Computed values

[MACE-MPA-0 (machine-learned potential)] CuRu₂Ta (space group No. 119): lowest optical phonon at the zone centre (negative if imaginary) = 87.59 cm⁻¹
[DFT-PBEsol] ZnIr2Sn2 (space group P-3m1), on the lattice of MgIr2Sn2: lowest optical phonon at the zone centre (negative if imaginary) = 64.99 cm⁻¹
[DFT (LDA)] CuGa4AlTe8 (space group P-42m): lowest optical phonon at the zone centre (negative if imaginary) = 42.29 cm⁻¹
[DFT-PBEsol] Al₄SrO₇ (space group No. 15): lowest optical phonon at the zone centre (negative if imaginary) = 96.31 cm⁻¹, mean electronic relative permittivity = 2.842, long-wavelength refractive index (mean over directions) = 1.686; vs lab value: refractive index = 1.64 (at 589 nm, greatest principal value)
[PBEsol+D3(BJ)-ATM] CdBeO₂ (space group No. 122), at 12 GPa: lowest optical phonon at the zone centre (negative if imaginary) = 120.4 cm⁻¹, mean electronic relative permittivity = 4.693, long-wavelength refractive index (mean over directions) = 2.166, birefringence (extraordinary less ordinary index) = 0.002
[DFT-PBEsol] Co₆N (space group No. 162): lowest optical phonon at the zone centre (negative if imaginary) = 141.4 cm⁻¹
[DFT-HSE06] Mg₄K₂Cs₂SbAs₃ (space group No. 107), -0.75% biaxial strain in the (001) plane: lowest optical phonon at the zone centre (negative if imaginary) = 50.46 cm⁻¹
[DFT-PBEsol] AlGaZnSeTe₃ (space group No. 1): lowest optical phonon at the zone centre (negative if imaginary) = 61.08 cm⁻¹, mean electronic relative permittivity = 9.229, long-wavelength refractive index (mean over directions) = 3.038